Task: estimate the HSE06 on r2SCAN geometries result for a Zn atom (bonded to 4 O; 3.80 Å from the defect) at interstitial H (charge +1; as a hydroxyl; nearest metals Zn at 2.4 Å, Ga at 2.5 Å, Zn at 2.6 Å, Zn at 2.8 Å and Zn at 2.9 Å) in amorphous In-Ga-Zn oxide (In:Ga:Zn = 1:3:6) (remark: such values missed their lab check; a learned potential made the glass).
Answer: C_Q(⁶⁷Zn) -16.1 MHz

Q: What does r2SCAN give for a Zn atom (bonded to 4 O; 1.63 Å from the defect) at an O vacancy (charge +2; the missing O was bonded to 2 Ga and 1 Zn; nearest metals Zn at 1.6 Å, Ga at 2.3 Å, Ga at 2.3 Å, Ga at 2.6 Å and Ga at 3.2 Å) in amorphous InGaZnO4 (remark: such values missed their lab check; a learned potential made the glass)?
A: The C_Q(⁶⁷Zn) is -29.8 MHz and the quadrupole asymmetry parameter η is 0.33.

Q: What does HSE06 on r2SCAN geometries give for a Zn atom (bonded to 4 O; 2.32 Å from the defect) at interstitial H (charge +1; as a hydroxyl; nearest metals Zn at 2.3 Å, Zn at 2.4 Å, In at 2.6 Å, In at 2.6 Å and In at 2.8 Å) in a-In–Ga–Zn–O with cation ratio In:Ga:Zn = 3:1:2 (remark: such values missed their lab check; a learned potential made the glass)?
A: The C_Q(⁶⁷Zn) is -12.9 MHz.

Q: What does r2SCAN with semicore states give for a Zn atom (bonded to 4 O at 1.97 to 2.16 Å) in a-In–Ga–Zn–O with cation ratio In:Ga:Zn = 1:1:2 (defect-free quenched configuration #2) (remark: such values missed their lab check; a learned potential made the glass)?
A: The C_Q(⁶⁷Zn) is 21.3 MHz.

Task: estimate the r2SCAN with semicore states result for a Zn atom (bonded to 5 O at 2.01 to 2.18 Å) in amorphous In-Ga-Zn oxide (In:Ga:Zn = 4:1:1) (defect-free, quenched sample 2) (remark: such values missed their lab check; a learned potential made the glass).
Answer: C_Q(⁶⁷Zn) 27.1 MHz

Q: What does HSE06 on r2SCAN geometries give for a Zn atom (bonded to 5 O; 3.77 Å from the defect) at an O vacancy holding one H (charge -1; as H on metal; the missing O was bonded to 1 Ga and 2 Zn; nearest metals Zn at 1.6 Å, Zn at 1.7 Å, Zn at 2.1 Å, Zn at 2.2 Å and Zn at 3.3 Å) in a-In–Ga–Zn–O with cation ratio In:Ga:Zn = 1:1:4 (remark: such values missed their lab check; a learned potential made the glass; it may ionize in a larger cell; metals trap two of the electrons, and in HSE06 such forms are almost never as stable as charge +1; includes a lasting rearrangement of the glass)?
A: The C_Q(⁶⁷Zn) is 19.3 MHz.

Task: estimate the r2SCAN with semicore states result for a Zn atom (bonded to 4 O at 1.91 to 2.11 Å) in a-In–Ga–Zn–O with cation ratio In:Ga:Zn = 1:3:2 (defect-free quenched configuration #4) (remark: such values missed their lab check; a learned potential made the glass).
Answer: C_Q(⁶⁷Zn) 24.8 MHz

Task: estimate the r2SCAN result for a Zn atom (bonded to 4 O at 1.94 to 2.06 Å) (the lower in coupling of 2 such) in amorphous indium zinc oxide with an atomic In:Zn ratio of 1:5 (defect-free quenched configuration #2) (remark: such values missed their lab check; a learned potential made the glass).
Answer: C_Q(⁶⁷Zn) 14.9 MHz and quadrupole asymmetry parameter η 0.47

Q: What does r2SCAN with semicore states give for a Zn atom (bonded to 4 O at 1.95 to 2.12 Å) in amorphous indium zinc oxide with an atomic In:Zn ratio of 1:1 (defect-free quenched configuration #1) (remark: such values missed their lab check; a learned potential made the glass; the sign means little, as η is near 1)?
A: The C_Q(⁶⁷Zn) is 19.6 MHz.

Task: estimate the r2SCAN result for a Zn atom (bonded to 3 O; 3.76 Å from the defect) at interstitial H (charge +1; as a hydroxyl; nearest metals Ga at 2.3 Å, Zn at 2.6 Å, Ga at 2.7 Å, Zn at 2.9 Å and Zn at 3.1 Å) in amorphous gallium zinc oxide with an atomic Ga:Zn ratio of 1:5 (remark: such values missed their lab check; a learned potential made the glass).
Answer: C_Q(⁶⁷Zn) 49.2 MHz and quadrupole asymmetry parameter η 0.68

Q: What does HSE06 on r2SCAN geometries give for a Zn atom (bonded to 5 O at 1.96 to 2.34 Å) in amorphous indium zinc oxide with an atomic In:Zn ratio of 1:3 (defect-free quenched configuration #4) (remark: such values missed their lab check; a learned potential made the glass)?
A: The C_Q(⁶⁷Zn) is -14.6 MHz.

Task: estimate the HSE06 on r2SCAN geometries result for a Zn atom (bonded to 4 O; 3.49 Å from the defect) at an O vacancy (charge 0; the missing O was bonded to 1 In, 1 Ga and 1 Zn; nearest metals Zn at 1.5 Å, Ga at 1.7 Å, In at 2.1 Å, Ga at 2.9 Å and Zn at 3.5 Å) in a-In–Ga–Zn–O with cation ratio In:Ga:Zn = 2:1:1 (remark: such values missed their lab check; a learned potential made the glass).
Answer: C_Q(⁶⁷Zn) 23.0 MHz